* (110)-oriented NaAlF4 surface (Cmcm), 10.6 Å film: HSEsol calculated min. direct gap 8.378 eV
* (11-20)-oriented In3Al2P3Sb2 surface (R3m), 4.2 Å film: HSE06 calculated min. direct gap 2.352 eV
* (010)-oriented wolframite-type GaTaO4 surface, 5.6 Å film: PBEsol (remark: doubtful: the cells may differ in a second way, such as a distortion that only some of them made, so their differences needn't come from the stated change) calculated min. direct gap 3.713 eV
* (110)-oriented CsKSiH6 surface (F-43m), 8.6 Å film: HSE06 calculated min. direct gap 3.154 eV